DFT results

According to HSEsol, CaI₆KSb [#149] has a calculated direct band gap of 3.205 eV.